DFT results

With HSE06@PBE, we obtain for monoclinic CdHg$_2$ZnS$_4$(010) surface [Cm, no. 8] (4.1 Å film) an electron affinity (EA) of 3.9 eV. With HSE06@PBE, we obtain for monoclinic HfO$_2$(001) surface (10.6 Å film) an electron affinity (EA) of 2.3 eV. In experiments on HfO2 (phase not stated), the electron affinity is 2.7 eV. With HSE06@PBE, we obtain for monoclinic ordered Ge$_{0.5}$Si$_{0.5}$O$_2$(010) surface [P2$_1$/c, no. 14] (10.9 Å film) an electron affinity (EA) of 5.2 eV. Calculations on monoclinic PtNiGeSi [P2$_1$/m, no. 11] with PET-OMat-S (machine-learned potential) yield a Voigt–Reuss–Hill shear modulus of 57.63 GPa and an aggregate Young's modulus Y (VRH) of 152.8 GPa.